## NbMoN2 (space group P63/mmc), F substituting for N, 25% F
PBEsol+DMFT results
largest local d moment surviving at long times in the paramagnet: 0.129 μ_B
maximum equal-time d-shell moment: 1.804 μ_B

## InSb2S4F, magnesium on the antimony site (Mg_{Sb}) (5-fold site) in a sheet, substituted fraction x = 1/8
PBEsol results
net μ_spin per cell: 0.996 μ_B
maximum spin magnetic moment on a single atom: 0.144 μ_B

## ordered Ga0.6Al0.4Sb(100) (space group C2), 4.8 Å thick layer
HSE06 results
VBM depth below vacuum: 4.64 eV

## RhIrTa (space group P63/mmc), neutral iridium vacancy defect (Vac_{Ir}), 36-atom cell, μ_i = μ_i(pure element)
PET-OMat-S (machine-learned potential) results
energy of formation: 2.86 eV